At the r²SCAN with semicore states level, a Zn atom (bonded to 4 O at 1.89 to 2.06 Å) (the lower in coupling of 2 such) in amorphous InGaZnO4 (cooled at 3 K/ps) (defect-free, quenched sample 4) (remark: such values missed their lab check; a learned potential made the glass) shows a ⁶⁷Zn C_Q of -22.5 MHz.